DFT results

## conversion of adsorbed CH2CHC(C)O and adsorbed oxygen into adsorbed CHCHC(C)O and adsorbed OH on Ru(10-15)
harmonic transition-state theory on r²SCAN+rVV10//rev-vdW-DF2 results
remark: the same calculation in rev-vdW-DF2 missed its lab check on barriers
log10 of the forward rate coefficient in s⁻¹ per surface site at 200 °C, for unit coverages of the reactants: -5.1
log10 of the forward rate coefficient in s⁻¹ per surface site at 300 °C, for unit coverages of the reactants: -2.0
log10 of the forward rate coefficient in s⁻¹ per surface site at 400 °C, for unit coverages of the reactants: 0.3
log10 of the reverse rate constant in s⁻¹ at 300 °C, per site at unit coverages: 1.0